Simulation summary

## bare (100) face of MgO, surface Mg atom (bonded to 5 O, and to N of the adsorbate; 0.1 Å above the adsorbate-free surface's top heavy atom; one of 2 alike) beside intact adsorbed N2H4, 0.71 nm⁻² coverage
r²SCAN ΔSCF on r²SCAN+rVV10 geometries results
Mg 2p3/2 chemical shift referenced to the substrate's own Mg 2p3/2 line: 0.62 eV
Mg 2p3/2 XPS shift due to initial-state effects, measured from the substrate's own peak: 0.40 eV
Mg 2p3/2 final-state shift vs. the substrate line: 0.22 eV